Calculated properties

La2CoAlO6 (space group R-3) was studied in MACE-MPA-0 (machine-learned potential), where its cell volume per atom equals 11.6 A^3/atom.

A neutral As vacancy (site 4 of 4) in Al2PAs (space group P3m1) (64-atom cell) was studied in HSE06 hybrid DFT (remark: doubtful), where its theoretical maximum gap around the Fermi energy equals 0.794 eV, its cell spin magnetic moment equals 0.500 μB and its largest atomic spin magnetic moment equals 0.041 μB.

Within HSE06 hybrid DFT, a neutral vacancy on the Si sublattice (site 2 of 3) in La2Ni3AgSi4 (space group P-4m2, no. 115) (30-atom supercell) is found to have a density of states within about 0.4 eV of the Fermi energy of 0.424 states/eV per atom.

Within AK13, S incorporated on the O sublattice in CdCoC2O6 (space group R-3, no. 148) (1 out of 24) is found to have a cell spin magnetic moment of 12 μB and a largest atomic spin magnetic moment of 2.758 μB.